DFT results

[TASK on r²SCAN geometries] Sb-doped 3C-SiC (F-43m, 7.6×10²⁰ cm⁻³, 1.56% of Si sites substituted), periodic array of neutral dopants, at the undoped r2SCAN lattice, no spin-orbit coupling (remark: not checked against measurements): Fermi level above the conduction band edge (undoped host with as many electrons in jellium) = 0.451 eV
[r²SCAN ΔSCF] amorphous In-Ga-O with In:Ga = 3:1, metal atom (of those within 4 Å) whose 1s level changes most at an O vacancy (charge +2) (remark: not checked against measurements; a learned potential made the glass; without the cell's charged background, about 0.2 eV higher per unit of positive charge; some sites include a lasting rearrangement of the glass): core-level Ga 2p binding-energy shift (relative to its element's mean in the defect-free film, mean over 4 sites where that is Ga) = 0.06 eV, core-level Ga 2p binding-energy shift (relative to its element's mean in the defect-free film, lowest of 4 sites where that is Ga) = -0.62 eV, core-level Ga 2p binding-energy shift (relative to its element's mean in the defect-free film, highest of 4 sites where that is Ga) = 0.43 eV, core-level In 3d binding-energy shift (relative to its element's mean in the defect-free film, mean over 12 sites where that is In) = 0.27 eV, core-level In 3d binding-energy shift (relative to its element's mean in the defect-free film, lowest of 12 sites where that is In) = -0.18 eV, core-level In 3d binding-energy shift (relative to its element's mean in the defect-free film, highest of 12 sites where that is In) = 0.74 eV